PBEsol predicts that the band of the C-C stretch of CH3 bonded to C (mixed with the rock of CH3 bonded to C; the higher in wavenumber of 2 such; 2 modes per cell) at the reacting site after the step AsH2C(CH3)3(g) → AsHC(CH3)3* + H* (at two bonded surface atoms (bare Al and bare As)) on bare (110) face of AlAs (1.4 nm² surface cell) (remark: the product may have lower forms) has a harmonic freq. (intensity-weighted avg.) of 1200 1/cm. HSE06 on r²SCAN+rVV10 geometries gives wurtzite AlN alloyed with Ca and Zr at 16.7% and 16.7% of the cation sites, respectively ((0001) film, εxx = εyy = +3%, single SQS cell (Al32Ca8Zr8N48), lowest unconstrained switching pathway found, 48 f.u. switched) (remark: not checked against measurements) a polarisation switching barrier of 33.8 meV per formula unit. HSE06 gives interstitially incorporated C close to where the SiO2 film meets the 4H-SiC(11-20) substrate (interface 2, site 6.3 Å inside 4H-SiC, bonding (1C, 2Si) at +2 and (1C, 3Si) at -2) (remark: one site in one model) a net spin polarization N↑ − N↓ in charge state -1 of 1 μ_B, a length of the shortest bond formed by the C atom, with C, in the -1 charge state of 1.413 Å, an intrinsic atomic orbital charge, C atom, q = -1 of -0.70 e and a largest atomic Hirshfeld spin population, on C, charge state -1 of 0.37 μ_B. DD-RSH-CAM predicts that B_Se in GeAsSe (No. 52) (remark: a charge may not be stable) has a ZPL (h⁺ capture at q = 0) of 1.25 eV, an E_rel (h⁺ capture at q = 0) of 1.00 eV and a crossing-point barrier for nonradiative multiphonon hole capture by the center in charge state 0 of 0.02 eV. RPBE predicts that CdTe (No. 216) (under (110)[001] shear, all other stress components relaxed) (remark: the same calculation in r2SCAN missed its lab check) has an ideal shear strength (first maximum of the true stress) of 4.62 GPa. RPBE//r²SCAN+rVV10 predicts that the reaction SiH4(g) + H* → SiH3* + H2(g) (exchange with a surface group; the molecule's Si atom gives one of its own H atoms to the leaving group, and takes the surface's) at a surface N adatom on 2×2-reconstructed InN(0001) surface with N adatoms and H coverage (1.30 nm² supercell) (remark: not checked against measurements) has an adsorption energy before reaction, E(adsorbed) − E(separated) of 0.21 eV, a reaction energy from separated reactants to separated products of 0.10 eV, a ΔE_rxn from the separated reactants to the adsorbed products, prior to desorption of 0.12 eV and a desorption energy of the gaseous product of -0.02 eV. r²SCAN+rVV10 predicts that a (100) slab in vacuum with 8 cation layers cleaved from bulk rock-salt GaN (space group Fm-3m) (2×2 surface unit cell, area 36 Å², H2O adsorbed on both sides, 3 on each) (remark: not checked against measurements; it may have no barrier to the lower form; sensitive to the arrangement of H; only metastable; the k-mesh can miss a band edge) has an ionization energy averaged over both surfaces of 4.81 eV, an electron affinity E_vac − EC (avg. of both sides) of 3.33 eV and a calculated Eg (counting any surface states) of 1.47 eV. HSE06 on r²SCAN geometries gives an O atom (bonded to 4 Zn; 3.24 Å from the defect) at an O vacancy holding two H (charge 0; as two H on metals; the missing O was bonded to 4 Zn; nearest metals Zn at 1.6 Å, Zn at 2.1 Å, Zn at 2.1 Å, Zn at 2.7 Å and Zn at 3.5 Å) in amorphous oxide of Ga and Zn in the atomic ratio 1:5 (remark: such values missed their lab check; a learned potential made the glass; includes a lasting rearrangement of the glass) a ¹⁷O quadrupole coupling C_Q (eQV_zz/h) of 1.08 MHz.